Relaxed structures from a DFT study of the reaction AlCl3* → AlCl2* + Cl* on Al/Co-terminated CoAl(110) precovered with 6.6 CO per nm²

They can include metastable forms and reference structures, such as a clean host or a free molecule. Learned potentials proposed many of the starting structures, and made any amorphous part.

A slab (Al32C6Co32O6), relaxed in rev-vdW-DF2 with the first 32 atoms held:
76
Lattice="9.8332 0 0 -3.2777 9.2708 0 0 0 22.5" pbc="T T F"
Al 0 0 6
Co 2.458 0 6
Al 4.917 0 6
Co 7.375 0 6
Co -0.819 2.318 6
Al 1.639 2.318 6
Co 4.097 2.318 6
Al 6.555 2.318 6
Al -1.639 4.635 6
Co 0.819 4.635 6
Al 3.278 4.635 6
Co 5.736 4.635 6
Co -2.458 6.953 6
Al 0 6.953 6
Co 2.458 6.953 6
Al 4.917 6.953 6
Co 0.819 1.159 8.007
Al 3.278 1.159 8.007
Co 5.736 1.159 8.007
Al 8.194 1.159 8.007
Al 0 3.477 8.007
Co 2.458 3.477 8.007
Al 4.917 3.477 8.007
Co 7.375 3.477 8.007
Co -0.819 5.794 8.007
Al 1.639 5.794 8.007
Co 4.097 5.794 8.007
Al 6.555 5.794 8.007
Al -1.639 8.112 8.007
Co 0.819 8.112 8.007
Al 3.278 8.112 8.007
Co 5.736 8.112 8.007
Al 0 0 10.007
Al 4.917 0 10.012
Co 7.371 0.012 10.022
Co -0.786 2.305 10.01
Al 1.647 2.312 10.012
Co 4.108 2.319 10.023
Al 6.57 2.338 10.007
Al -1.639 4.635 9.999
Co 0.842 4.609 10.009
Al 3.278 4.635 10.007
Co 5.714 4.662 10.009
Al -0.014 6.933 10.007
Co 2.447 6.951 10.023
Al 4.909 6.959 10.012
Co 7.341 6.966 10.01
Co -0.816 9.259 10.022
Co 7.397 3.51 11.923
Co -0.841 5.761 11.923
Al 3.302 1.145 12.019
Al 8.205 1.206 12.036
Al 4.953 3.499 12.037
Al 1.603 5.772 12.037
Al -1.65 8.065 12.035
Al 3.253 8.125 12.019
Co 0.847 1.138 12.061
Co 5.757 1.187 12.071
Al -0.025 3.491 12.129
Co 2.476 3.463 12.06
Co 4.08 5.808 12.06
Al 6.581 5.779 12.129
Co 0.798 8.083 12.071
Co 5.709 8.133 12.061
C 1.001 1.012 13.798
C 5.859 1.338 13.803
C 2.513 3.43 13.808
C 4.046 5.84 13.808
C 0.692 7.928 13.802
C 5.555 8.26 13.798
O 1.122 0.909 14.946
O 5.436 8.364 14.946
O 5.91 1.419 14.959
O 2.541 3.408 14.965
O 4.022 5.862 14.965
O 0.637 7.845 14.957
